Calculated properties

Within GGA-PBEsol, In4AlGaP2As4 (Cm) (+1.5% biaxial strain in the (001) plane) is found to have an average volume per atom of 25.9 Å³/atom.
SrNbNO2 (I4cm) (-1% uniaxial strain along [110]) was studied in SevenNet-l3i5+D3(BJ) (machine-learned potential), where its average volume per atom equals 13.4 Å³/atom.
Within HSE, Li2CdSnTeSe3 (Cm) is found to have an average volume per atom of 27.7 Å³/atom.
Within MACE-MPA-0+D3(BJ) (machine-learned potential), Mo3S3Se2Te (Cm) (+1.5% biaxial strain in the (001) plane, other dimensions held) (remark: without LO-TO splitting) is found to have a top zone-centre optical mode of 406 1/cm.